formula	space group	system	functional	result
hexagonal osmium boride (OsB)	P6_3/mmc	(10-12) facet	PBE	surface energy per unit area 2.08 J/m2
SiC: 4H-SiC with 2 Al and 3 C added, and 2 Si removed, in charge state −1, structure fc2be6	-	-	PBEsol	net change in energy since the start 0.65 eV
Ag(100)|MgO|NiO at −0.8% strain	-	-	PBE+U	work function 3.70 eV; energy of ordering (ΔE_order) 64.8 meV; film stress × thickness -1.25 N/m; work of separation 0.327 J/m2
LuYTe3	R-3	interstitial H	the study of a defect (r2SCAN+rVV10, against HSE06's band edges)	formation energy of the defect with the Fermi level at mid-gap, under growth conditions that favour it 1.61 eV